Compound	Symmetry	Case	Functional	Remark	Result
ordered Cs0.5Na2.5Bi	No. 156	neutral Na-on-Bi antisite (Na_Bi) (11-fold site), supercell size: 32 atoms	DFT (r2SCAN)	doubtful	total spin magnetic moment of the cell 0.250 μB; largest on-site spin moment 0.005 μB
Rh4 Sc3 Zn1	No. 166	-	DFT (r2SCAN)	-	N(E) within ~0.2 eV of EF 0.285 states/eV per atom